compound	symmetry	theory	remark	heat of formation [eV per atom]	experimental value
LaScInN₃	Imm2, no. 44	mBEEF	-	-1.05	-
Ru₂W₃C₂N₃	P-6m2, no. 187	r²SCAN	-	0.15	-
InGa2N2As	Imm2	r²SCAN	-	-0.18	-
Li4AgAu3Se4	C2/m	GGA-PBEsol	-	-0.59	-
Ti₂SiMoC₄	P3m1, no. 156	RPA@r2SCAN	-	0.05	-
Mg5Se3Te2	R3m	r²SCAN	-	-1.28	-
Zr₂Mo₂CN₃	Cmmm, no. 65	MS-B86bl	-	-0.66	-
InAl₄P₂Sb₃	R3m, no. 160	r²SCAN	-	-0.32	-
alpha-BaHfP₂O₈	-	r2SCAN+D3(BJ)	doubtful: it includes the strain energy of another functional's geometry	-3.13	-
AlAs	P4₂/mnm, no. 136	r2SCAN+D3(BJ)	doubtful: it includes the strain energy of another functional's geometry	-0.53	AlAs (F-43m): formation enthalpy = -29 kcal/mol
HfPd2Cu	P4/mmm	HSE	doubtful: it includes the strain energy of another functional's geometry	-0.58	-
Pb₄ZnS₅	R-3m, no. 166	HSE	-	-0.54	-
ZrPt₂S₂Se₄	C2/m, no. 12	r2SCAN+rVV10	-	-0.78	-
ZrCdIn2	P4/mmm	LAK	doubtful: it includes the strain energy of another functional's geometry	-0.24	-
ScTiCu4GaAl	P4/mmm	rMS-RPBEl	-	-0.38	-
RuAl7	P4/mmm	PET-OMat-S (machine-learned potential)	-	-0.17	-